With GLLB-SC, we obtain for Be$_{2}$Zn$_{3}$S$_{2}$Te$_{3}$ (Cm, No. 8) a mean electron effective mass of 0.20 m_e.
With LDA, we obtain for Bi replacing Ge (Bi$_{\mathrm{Ge}}$) (site 5 of 5) in Ni$_{8}$Ge$_{5}$Si$_{3}$ (Pm, No. 6) (1-in-10 replacement) (remark: doubtful: it includes the strain energy of another functional's geometry) a substitution energy of 1.99 eV.
Calculations on the (10-10) surface of PdNi (P-3m1) (6.9 Å film) with PBEsol yield a mean distance to the nearest neighbour of 2.454 Å, a distance between the film's outermost nuclei of 5.393 Å and a shortest distance between two atoms of 2.361 Å.
Calculations on NbWGe$_{2}$Si$_{2}$ (Cm, No. 8) with PET-OMAD-S (machine-learned potential) (remark: without LO-TO splitting) yield a highest zone-center phonon frequency of 333 cm-1.
Calculations on S replacing Br (S$_{\mathrm{Br}}$) in PbFCl-type SrFBr (1-in-8 replacement) with r2SCAN yield a net spin moment of the cell of 0.998 μB and a largest spin moment on one atom of 0.520 μB.
With r2SCAN, we obtain for B1 LaTe a lattice constant a of 6.488 Å, a density of 6.480 g/cm³, a mean distance to the nearest neighbour of 3.244 Å and a shortest distance between two atoms of 3.244 Å. As measured, it has a = 6.43 Å (NaCl structure, X-ray powder diffraction) and a density of 6.68 g/cm³ (cubic, theoretical density).
With rev-vdW-DF2, we obtain for a sheet of BN (P-6m2) (1 layer) (remark: without LO-TO splitting) a highest zone-center phonon frequency of 1343 cm-1.
Calculations on a 2D slab of 1T-SnSe$_{2}$ (P-3m1, No. 164) (1-layer-thick film) with HSE06@PBE yield a computed smallest direct gap of 1.777 eV. In the lab, bulk SnSe2 (CdI2 type, P-3m1) shows a smallest direct gap of 1.97 eV (single crystal, 77 K, allowed direct transitions, optical absorption edge).
With PBEsol, we obtain for the (110) face of Mo$_{2}$Pt$_{3}$Pd (Pmm2, No. 25) (9.0 Å thick) a computed band gap of 0.00 eV.
Calculations on Ga6PNAs3Sb (Cm) with LDA yield a computed band gap of 0.00 eV.
With PBEsol, we obtain for the (010) surface of PtNiSi2 (Pmc21) (17.3 Å film) a work function of 4.77 eV.
With PBEsol, we obtain for InGaPSb (Pm, No. 6) a volume of 26.8 Å³/atom.
With revPBE, we obtain for a (11-20) film of MgZnSe2 (about 8 Å thick) an electron affinity of 3.39 eV.
With r2SCAN, we obtain for Au replacing Ag (Au$_{\mathrm{Ag}}$) in Ti$_{2}$Ag (I4/mmm, No. 139) (1-in-9 replacement) a substitution energy of -1.02 eV.
Calculations on the (10-10) face of Cu$_{2}$InGaO$_{4}$ (P-3m1, No. 164) (8.2 Å thick) with PBEsol yield a surface energy of 0.66 J/m2.
With HSE06, we obtain for the (100) face of Mg$_{2}$SnO$_{4}$ (Pbam, No. 55) (7.8 Å thick) a computed band gap of 3.21 eV.